[r2SCAN+rVV10] ZnEt2 adsorbed on bare In0.5Ga0.5As(110), coverage 0.51 per nm², intact (remark: this method missed its lab check; the alloy is an ordered stand-in): adsorbate binding energy Eb (more negative = stronger binding) = -1.18 eV
[r2SCAN+rVV10] hydroxylated α-Al2O3(0001), with 15.3 bridging OH per nm², band of the symmetric Mo-F stretch of F bonded to Mo (mixed with the bend of OH bonded to two Al; one mode per cell) at the reacting site after the step O-MoF5* + H2O → O-MoF4(OH)* + HF (earlier: MoF6 binds at O-H and loses F as HF), 1.4 nm² cell (remark: not checked against measurements; the product may have lower forms; less sure, as it couples to atoms that were held): IR intensity per cell with the field normal to the surface = 37 km/mol
[LAK on r2SCAN geometries] amorphous InGaZnO4 (a-InGaZnO4), O atom (bonded to 1 In, 2 Ga and 1 Zn; 2.85 Å from the defect) at an O vacancy (charge 0; the missing O was bonded to 2 Ga and 1 Zn; nearest metals Ga at 1.4 Å, Ga at 1.5 Å, Zn at 2.8 Å, In at 2.9 Å and In at 3.4 Å) (remark: such values missed their lab check; a learned potential made the glass; includes a lasting rearrangement of the glass; the sign means little, as η is near 1): ¹⁷O QCC (C_Q) = 2.79 MHz
[r2SCAN + dilute-defect thermodynamics with r2SCAN vibrations] Pt2Si (I4/mmm), platinum self-interstitial, interstitial void site, not a split interstitial, lowest-energy configuration found (remark: not checked against measurements): base-10 logarithm of the equilibrium number of defects per lattice site at 400 °C in the stoichiometric compound = -18.8, log10 of the equilibrium defect site fraction (per lattice site) at 400 °C, 0.2 at.% Pt excess = -15.4, log10 of the equilibrium defect site fraction (per lattice site) at 400 °C, 0.2 at.% Si excess = -24.8
[PBEsol] antipolar orthorhombic (Pbca) HfO2 with Ba on 3.12% of the cation sites and compensating vacancies on 1.56% of the O sites, clamped to the polar phase's (001) plane at +2% biaxial strain, in its own lowest orientation, one quasi-random Hf31BaO63 cell (remark: not checked against measurements): shortest pseudocubic lattice parameter = 4.931 Å, intermediate pseudocubic lattice parameter = 5.121 Å, longest pseudocubic lattice constant = 5.354 Å
[PBEsol ΔSCF on r2SCAN+rVV10 geometries] GaAs(110) surface with every topmost Ga capped by one OH and every topmost As by one H, Si atom (in C3H9Si; bonded to 3 C, and to O of the surface) of the adsorbed product of the step O-H* + SiMe3(NMe2) → O-SiMe3* + HNMe2, 0.74 nm⁻² coverage (remark: its lab check passed, but had no case like this; the surface is metastable, as it has a lower form; the product may have lower forms): EB(Si 2p3/2) (adsorbate-free surface E_vac = 0, calibrated to one experimental line) = 105.05 eV
[PBE0-D3(BJ)//ωB97X-D3(BJ)] metathesis reaction SiCl4 + Al(CH3)3 → SiCl3CH3 + Al(CH3)2Cl in the gas phase (remark: not checked against measurements): enthalpic barrier at 298 K from infinitely separated reactants along the singlet reaction path = 63.1 kJ mol⁻¹
[r2SCAN+rVV10] Mg-Ta co-doped h-BN-like AlN (16.7% Mg, 8.33% Ta of cation sites), constrained to be planar, epitaxially strained to the (0001) plane of the wurtzite phase at 0% biaxial strain, single Al36Mg8Ta4N48 SQS (remark: not checked against measurements): unit-cell edge length a = 3.180 Å, unit-cell edge c = 4.429 Å
[transition-state theory on optB88-vdW//r2SCAN+rVV10 (no better than guessing on published processes)] bare Ru(0001) versus amorphous HfO2 with 6.7 OH per nm², initial uptake of dichlorobis(cyclopentadienyl)hafnium after the inhibitor acetylacetone (enol) (100 Pa; a full layer wherever it stays), precursor at 10 Pa (remark: r2SCAN+rVV10 missed its lab check on sticking probabilities; first steps on ideal surfaces, not a film's selectivity; one patch of a glass that a learned potential made; the limits are for a further step that takes 1 s or no time; this approach missed its lab check on selectivity; uptake on HfO2 is rough; uptake on Ru(0001) is rough): minimum log10 ratio of the uptake rate on Ru(0001) to that on HfO2 at 150 °C = 14.3, minimum log10 ratio of the uptake rate on Ru(0001) to that on HfO2 at 250 °C = 10.7, minimum log10 ratio of the uptake rate on Ru(0001) to that on HfO2 at 350 °C = 6.8, upper limit of log10(R_Ru(0001)/R_HfO2) for uptake at 150 °C = 17.0, upper limit of log10(R_Ru(0001)/R_HfO2) for uptake at 250 °C = 13.4, upper limit of log10(R_Ru(0001)/R_HfO2) for uptake at 350 °C = 12.4
[r2SCAN] amorphous In-Ga-Zn oxide (In:Ga:Zn = 2:1:1), Zn atom (bonded to 4 O; 3.01 Å from the defect) at interstitial H (charge +1; as a hydroxyl; nearest metals Zn at 2.6 Å, In at 2.6 Å, In at 2.6 Å, Zn at 3.0 Å and Ga at 3.0 Å) (remark: not checked against measurements; a learned potential made the glass; without the cell's charged background, about 0.2 eV higher per unit of positive charge; with the core hole its sign may differ): Zn 1s XPS binding energy shift (initial-state approximation) referenced to the mean of all Zn sites in the defect-free film = 0.27 eV, initial-state contribution to the Zn 1s binding energy shift, referenced to the same atom with no defect present = 0.06 eV
[scalar-relativistic Hartree-Fock] isolated neutral V–I atom pair, lowest-lying state found, measured from the free-atom dissociation limit (remark: not checked against measurements): interaction energy at a separation of 0.7 Å = 648.3 eV, interaction energy at a separation of 0.8 Å = 412.3 eV, interaction energy at a separation of 0.9 Å = 274.3 eV, interaction energy at a separation of 1 Å = 184.9 eV, interaction energy at a separation of 1.1 Å = 123.4 eV, interaction energy at a separation of 1.2 Å = 82.35 eV
[r2SCAN] Cl on O's site in amorphous In-Ga-Zn oxide (In:Ga:Zn = 2:1:2), at an O site originally bonded to Ga at 1.80 Å, Zn at 1.96 Å, In at 2.10 Å (remark: a learned potential made the glass; not checked against measurements; one site in one model): reaction energy for filling the oxygen vacancy with ½Cl2 (charge state 0 → +1, Fermi level at the CBM, negative if favorable) = -1.85 eV, reaction energy for filling the oxygen vacancy with ½Cl2 (charge state +2 → +1, Fermi level at the CBM, negative if favorable) = -1.79 eV
[HSE06 ΔSCF on r2SCAN+rVV10 geometries] Si0.5Ge0.5(100)-(2×1), with one H on each dimer atom, Hf atom (in C9H24HfN3; bonded to 3 N, and to Si of the surface) of the adsorbed product of the step Si-H* + Hf(NEtMe)4 → Si-Hf(NEtMe)3* + HNEtMe, coverage 0.82 per nm² (remark: not checked against measurements; one random arrangement of the alloy; the product may have lower forms; less sure for a transition metal in a compound): Hf 4f7/2 binding energy shift relative to Hf bonded to 4 N in gas-phase Hf(NEtMe)4 = -0.17 eV
[ωB97X-D3(BJ)] gaseous InFI, name: fluoroiodoindium: Hirshfeld atomic charge of In = 0.52 e, Hirshfeld atomic charge of F = -0.37 e, Hirshfeld atomic charge of I = -0.15 e, Hirshfeld spin density on In = 0.64, Hirshfeld spin density on F = 0.10, Hirshfeld spin density on I = 0.27
[optB86b-vdW] 3-layer stack of H-MoTe2 in AbA BcB CaC stacking, sites labeled bottom to top, uppercase for anions and lowercase for cations (remark: not checked against measurements): electrostatic potential offset of layer 2 relative to layer 1 (averaged over each layer's atoms, layers labelled from the bottom) = -46.6 mV, electrostatic potential offset of layer 3 relative to layer 2 (averaged over each layer's atoms, layers labelled from the bottom) = -63.5 mV
[PBEsol] polar orthorhombic (Pca21) Hf0.5Zr0.5O2 with Ca on 3.12% of the cation sites and compensating vacancies on 1.56% of the O sites, clamped to the polar phase's (111) plane at 0% biaxial strain, in its own lowest orientation, one quasi-random Zr16Hf15CaO63 cell (remark: not checked against measurements): shortest pseudocubic lattice parameter = 5.044 Å, intermediate pseudocubic lattice parameter = 5.076 Å, longest pseudocubic lattice constant = 5.243 Å
[r2SCAN on HSE06 geometries] m-HfO2, magnesium substitutional on hafnium, charge -1, spin 1/2, about C1 symmetry, nucleus: Hf with 7 O at 2.03 to 2.22 Å, 2.16 Å from the atom with the most spin (remark: this charge is never the stable one; the isotropic part lacks core polarization): Hf-177 isotropic HFCC = -19.3 MHz, axial part (A∥ − A_iso)/2 of the ¹⁷⁷Hf hyperfine tensor = -0.79 MHz
[r2SCAN] wurtzite GaN (P63mc), In on Ga's site next to interstitial H, charge +1, Cs symmetry, atom: the defect's H, with 1 N as neighbours: single-atom spring constant k_max along the stiffest direction with all other atoms clamped = 37.1 eV/Å², self-force constant along the middle principal axis with the rest of the lattice frozen = 2.98 eV/Å², on-site force constant along the softest direction (all other atoms fixed) = 2.78 eV/Å², decrease in harmonic zero-point energy on replacing hydrogen with deuterium = 87 meV
[PBEsol] C (Fd-3m), Y on C's site, neutral, 1 unpaired electron (remark: from a small supercell, whose images affect the defect strongly; rough, as an atom is too loosely held to be harmonic; rough, as its distortion may be an artifact of one k-point): bond-stretching force constant k between Y and its nearest C neighbor = 29.4 eV/Å², k_stretch(Y–C) for the 2nd closest C atom to Y = 25.0 eV/Å², k_stretch(Y–C) for the 3rd nearest C = 28.0 eV/Å², Y–C stretching force constant for the 4th nearest C atom = 20.7 eV/Å²
[rev-vdW-DF2] CNHC/Ni(111): d_min(C–Ni), adsorbate C to surface Ni = 1.83 Å, d_min(N–Ni), adsorbate N to surface Ni = 2.19 Å, C–N bond length in the adsorbate = 1.41 Å, N–H bond length in the adsorbate = 1.03 Å
[optB88-vdW//r2SCAN+rVV10] hydroxylated monoclinic ZrO2(-111), with 4.5 bridging OH per nm², reaction O-H* + SiMe3(NMe2) → O-SiMe3* + HNMe2 (SiMe3(NMe2) = (dimethylamino)trimethylsilane), 1.33 nm² cell (remark: r2SCAN+rVV10 missed its lab check on barriers): transition-state energy relative to the separated reactants = -0.36 eV
[HSE06 + transition-state theory with a kT/h prefactor] vacant O site near the interface of amorphous Al2O3 on bixbyite-phase In2O3(001), 4.8 Å into the bixbyite In2O3 from interface 2, total charge +1, reaction: H in the O vacancy → the vacancy + H on a nearby anion (remark: one path at one site in one model; not checked against measurements): log10 of the forward rate constant (s⁻¹) from the ZPE-corrected barrier at 125 °C = -6.0, log10 of the forward rate constant (s⁻¹) from the ZPE-corrected barrier at 400 °C = 2.0, common logarithm of the zero-point-corrected back-reaction rate in s⁻¹ at 125 °C = 2.8, common logarithm of the zero-point-corrected back-reaction rate in s⁻¹ at 400 °C = 7.2
[RPBE//r2SCAN+rVV10] clean (111) surface of copper, reaction HfCp2Me2 → C12H15Hf* + H* (by C-H scission; HfCp2Me2 = bis(cyclopentadienyl)dimethylhafnium), surface cell area 0.88 nm² (remark: not checked against measurements): reaction energy from the separated reactants to the adsorbed products, with the surface annealed = 1.58 eV
[scalar-relativistic Hartree-Fock] isolated neutral As–Br atom pair, lowest-lying state found, measured from the free-atom dissociation limit (remark: not checked against measurements): interaction energy at a separation of 0.25 Å = 11679.3 eV, interaction energy at a separation of 0.3 Å = 7529.7 eV, interaction energy at a separation of 0.35 Å = 5031.2 eV, interaction energy at a separation of 0.4 Å = 3528.1 eV, interaction energy at a separation of 0.45 Å = 2517.5 eV, interaction energy at a separation of 0.5 Å = 1838.1 eV
[PBE0-D3(BJ)] gaseous In(NiPr2)3: dipole moment of the molecule, μ = 0.32 D, highest occupied molecular orbital eigenvalue, ε_HOMO = -5.42 eV, theoretical E_LUMO − E_HOMO = 5.18 eV, ZPE = 1529.2 kJ mol⁻¹, standard molar entropy at 298 K = 797 J/(mol K), harmonic vibrational frequency of the most intense IR band = 3117 cm⁻¹
[r2SCAN+rVV10] wurtzite GaN alloyed with B at 4.17% of the cation sites, (0001) growth plane, -3% biaxial strain, disorder represented by a single quasi-random Ga46B2N48 supercell (remark: the same calculation in HSE06 missed its lab check): theoretical band-gap energy (counting any defect levels) = 2.54 eV
[ωB97X-D3(BJ)] gaseous GaMe(tBu), name: (tert-butyl)(methyl)gallium: Hirshfeld atomic charge of Ga = 0.29 e, sum of Hirshfeld atomic charges over the CH3 ligand = -0.17 e, t-butyl Hirshfeld charge = -0.13 e, Hirshfeld spin density on Ga = 0.70, Hirshfeld spin population on the methyl ligand = 0.12, Hirshfeld spin population on the tert-butyl ligand = 0.18
[r2SCAN+rVV10//rev-vdW-DF2] CCCC(ads) → CCC(ads) + C(ads) on Rh(111) (remark: not checked against measurements; the slab's lower magnetic state isn't used): surface reaction energy ΔE, each adsorbate in its own cell = -0.48 eV
[PBEsol] 2-atom gold cluster supported on bare β-Si3N4(0001), most favorable adsorption geometry found, cluster unreacted with the surface (remark: the same calculation in r2SCAN+rVV10 missed its lab check; the surface is metastable, as it has a lower form; the flat form isn't level): Eb = [n E_adatom/slab − E_cluster/slab − (n − 1) E_slab]/n = 0.59 eV, energy to remove one atom from the cluster as an isolated adatom = 1.19 eV, formation energy per metal atom (reference: bulk metal) = 0.46 eV, binding energy per atom relative to free atoms (positive = bound) = 3.27 eV
[r2SCAN-D4/SMD//B3LYP-D4 with no outer waters] aqueous conversion of [Mg(HPO4)(H2O)5] (octahedral, singlet, ligand bound by 1 phosphoryl O, protonated at phosphoryl O) to [Mg(HPO4)(H2O)4] (octahedral, singlet, ligand bound by 2 phosphoryl O, protonated at phosphoryl O), balanced by liquid water; ligand, in any protonation state: phosphate (remark: not checked against measurements): standard Gibbs free energy change at 25 °C = 14.5 kJ mol⁻¹
[HSE06 on r2SCAN geometries] amorphous indium-zinc oxide (1:5 In:Zn), O atom (neighbours Zn at 1.94 Å (which has 3 O), Zn at 2.00 Å (4 O), Zn at 2.00 Å (4 O), Zn at 2.09 Å (4 O); 2.35 Å from the defect) at an O vacancy (charge +2; the missing O was bonded to 4 Zn; nearest metals Zn at 2.0 Å, Zn at 2.4 Å, Zn at 2.4 Å, Zn at 2.5 Å and Zn at 3.2 Å) (remark: such values missed their lab check; a learned potential made the glass; includes a lasting rearrangement of the glass): ¹⁷O QCC (C_Q) = 2.56 MHz, asymmetry parameter η of the electric field gradient tensor = 0.68
[r2SCAN ΔSCF] wurtzite AlN (P63mc), Ti on Al's site, charge +1, atom: N with 3 Al at 1.91 to 1.93 Å and 1 Ti at 1.92 Å, 1.9 Å from the defect (remark: such values missed their lab check): N 1s core-level shift relative to the perfect crystal = 0.74 eV, initial-state N 1s binding-energy shift with respect to the pristine crystal = 1.06 eV, final-state contribution to the N 1s core-level shift relative to the perfect crystal = -0.32 eV